Computed values

* Mg2GaTi9N12 [P-3m1]: r2SCAN, from the optical spectrum ωp,intra 5.15 eV